First-principles data

HSE06 predicts that CuAuInAlTe₄ (I4̄) has a computed smallest direct gap of 0.790 eV.

r2SCAN predicts that Sr₂FePtO₆ (R3̄) (constrained to the Ca₂FePtO₆ lattice) has a density of states within about 0.2 eV of the Fermi level of 0.486 states/eV per atom, a spin polarisation near the Fermi level of -5.52 % and a largest spin moment on one atom of 3.606 μB.

evGW0@r2SCAN gives BiMoN₃ (Ama2) a computed smallest direct gap of 1.827 eV and a median energy of the optical transitions of 4.410 eV.

PBEsol gives Al6O (R-3m) (on the lattice of Ga6O) (remark: without LO-TO splitting) a highest zone-center phonon of 682 cm-1.

OFR2 predicts that LaFeCN (P4/nmm) (at 15 GPa) has a density of states within about 0.2 eV of the Fermi level of 0.375 states/eV per atom.

HSE06+D3 gives LuI₃ (P6₃/m) (shear strain of +3.6% between the [0001] and [112̄0] directions) a mean distance to the nearest neighbour of 2.999 Å, a shortest distance from I to its first shell of neighbours of 2.997 Å and a longest distance from I to its first shell of neighbours of 3.013 Å.

WC gives PdPtNi6 (P-6m2) (no spin) (remark: doubtful: it includes the strain energy of another functional's geometry) an energy relative to the ferromagnetic start of 53.77 meV per Ni atom.

vdW-DF2 gives YRh₃B₂ (P6/mmm) a volume of 14.3 Å³/atom.